MS-B86bl gives a neutral Rh-on-Co antisite in RhCoAl2 (Fm-3m) (32-atom cell) (remark: doubtful) an average DOS within approximately ±0.4 eV of the Fermi level of 0.365 states/eV per atom.
EAM (force field) predicts that tetragonal Ag7Al(100) (I4/mmm) (6.1 Å thick layer) has an E_surf of 1.0 J/m^2.
r2SCAN meta-GGA gives TaMnNi6 (P4/mmm) a magnetic moment of 0.6 μB per atom.
AM05 predicts that Cr substituting for V in VP2O7 (P21) (1 in 4) (remark: doubtful: it includes the strain energy of another functional's geometry) has an energy of substitution of 1.3 eV.
r2SCAN+D3(BJ)-ATM predicts that a neutral Hg antisite on the Ti site (Hg_Ti) in tetragonal TiHg2Cd (P4/mmm) (32-site supercell) has an average DOS within approximately ±0.4 eV of the Fermi level of 0.545 states/eV per atom, a spin polarization near the Fermi level of -0.07 %, a total spin moment m_s of the cell of 10.72 Bohr magnetons and a largest local magnetic moment (spin contribution) of 1.495 Bohr magnetons.
HSE06 hybrid DFT predicts that trigonal TaWMo2P4(11-20) (P3m1) (8.1 Å thick layer) has a computed electronic band gap of 0.0 eV.
r2SCAN meta-GGA gives orthorhombic Ba3Ga2Ge2 (Immm) an average DOS within approximately ±0.4 eV of the Fermi level of 0.370 states/eV per atom.
r2SCAN meta-GGA gives tetragonal Zr2Ti2VN5(110) (I4mm) (6.5 Å thick layer) a work function of 2.5 eV.
r2SCAN meta-GGA predicts that a N-for-S substitution (N_S) in tetragonal ordered KLiS0.5Se0.5 (P4mm) (1 out of 4) has a total spin moment m_s of the cell of 1 Bohr magnetons and a largest local magnetic moment (spin contribution) of 0.718 Bohr magnetons.
HSE06 hybrid DFT predicts that S substituting for C in Hf3CP (Cmcm) (1 in 6) has an average DOS within approximately ±0.4 eV of the Fermi level of 0.265 states/eV per atom.
r2SCAN+D3(BJ)-ATM predicts that Ge substituting for N (site 1 of 2) in AgC4N3 (Ima2) (1 in 12) has a computed largest energy gap near the Fermi level of 1.681 eV and a computed electronic gap between occupied and empty levels of 0.424 eV.
PBEsol+DMFT predicts that rhombohedral SrMnF6 (R-3m) has a largest paramagnetic-state d-shell local moment at long times of 2.949 Bohr magnetons and a largest unscreened (instantaneous) d-shell local moment of 3.100 Bohr magnetons.